DFT results

| Crystal | System | Theory | Remark | Result |
|---|---|---|---|---|
| CHCHC(C)O/Mo(321) adsorption system | - | rev-vdW-DF2 | this method missed its lab check | formation energy (against CH4(g), H2O(g) and H2(g)) 2.38 eV |
| Mo(NH)Br(ads) on β-Mo₂N(001) (Mo/N-term.) | - | rev-vdW-DF2 | this method missed its lab check | formation energy (against Mo(s), HBr(g), NH3(g) and H2(g)) -1.83 eV |
| interstitial Cl in non-crystalline In-Zn oxide of metal ratio In:Zn = 5:1 | at a site where it rests at charge -1 as a chloride ion, with Cl bonded to In at 2.45 Å, In at 2.56 Å, Fermi level at the conduction band minimum, against ½Cl2 | HSE06 (relaxed in HSE06) | a learned potential made the glass; not checked against measurements; one site in one model | formation energy (charge -1) -0.30 eV |
| Cl on O's site in amorphous In-Ga-Zn oxide (In:Ga:Zn = 2:3:1) | mean over sites, Fermi level at the conduction band minimum, against ½Cl2 and ½O2 | DD-PBE0 | a learned potential made the glass; not checked against measurements; some of its traps are shallow in r2SCAN, and may ionise in a larger cell | formation energy (charge -1) 2.80 eV |
| Mo(CO)₅ adsorbed on Si-terminated t-MoSi₂(112) | - | optB88-vdW//rev-vdW-DF2 | the same calculation in rev-vdW-DF2 missed its lab check | formation energy (against Mo(s), CH4(g), H2O(g) and H2(g)) 7.75 eV |
| SiCl2OC(CH3)(CHC(CH3)(O)) adsorbed on Si-terminated MnP-type RhSi(011) (axes b < a < c) | - | optB88-vdW//rev-vdW-DF2 | the same calculation in rev-vdW-DF2 missed its lab check; some starts fell apart, so it may be short-lived | formation energy (against CH4(g), H2O(g), SiH4(g), HCl(g) and H2(g)) 0.14 eV |
| chlorine interstitial in a-Ga₂O₃ | at a site where it rests at charge -1 as a chloride ion, with Cl bonded to Ga at 2.20 Å, Fermi level at the conduction band minimum, against ½Cl2 | DD-PBE0 | a learned potential made the glass; not checked against measurements; one site in one model | formation energy (charge -1) -2.13 eV |
| fluorine substituting for oxygen in amorphous indium gallium oxide with In:Ga = 1:1 | mean over sites, Fermi level at the conduction band minimum, against ½F2 and ½O2 | HSE06 | a learned potential made the glass; not checked against measurements; some sites trap no further electrons; some of its traps are shallow in r2SCAN, and may ionise in a larger cell | formation energy (charge -1) 0.87 eV |
| SiH3SiHSiH3 adsorbed on Si-terminated TiSi(210) (axes b < c < a) | - | r²SCAN+rVV10//rev-vdW-DF2 | the same calculation in rev-vdW-DF2 missed its lab check | formation energy (against SiH4(g) and H2(g)) -2.13 eV |
| CHCHC(O)CHCCHC/Ni(111) adsorption system | - | rev-vdW-DF2 | this method missed its lab check | formation energy (against CH4(g), H2O(g) and H2(g)) 8.39 eV |
| CH₃C(CH₃)N(ads) on Al-terminated CuAl₂(001), θ phase | - | r²SCAN+rVV10//rev-vdW-DF2 | the same calculation in rev-vdW-DF2 missed its lab check | formation energy (against CH4(g), NH3(g) and H2(g)) 1.79 eV |
| AlFI3 adsorbed on Al-terminated Al3Ti(110) | - | rev-vdW-DF2 | this method missed its lab check | formation energy (against Al(s), HF(g), HI(g) and H2(g)) -6.14 eV |